* KRbAsOF5 (Imm2): DFT-r2SCAN Debye temperature (elastic) 212.8 K
* CuAuAgZn4 (P2/m): PET-OMat-S (machine-learned potential) Debye temperature (elastic) 212.7 K
* AgZn2TlS4 (#121): DFT-PBEsol Debye temperature (elastic) 242.4 K
* Zr3TiSi4O16 (#5): rigid-ion Morse (force field) Debye temperature (elastic) 721.3 K
* Sc2Ag3Ga2 (#65): DFT-PBEsol Debye temperature (elastic) 296.8 K
* Rb2CaZn2S4 (#12): DFT-PBEsol Debye temperature (elastic) 269.0 K
* La3BiTe2 (#12): DFT-r2SCAN Debye temperature (elastic) 203.9 K
* ZrAgAl (I4mm): DFT-PBEsol Debye temperature (elastic) 356.8 K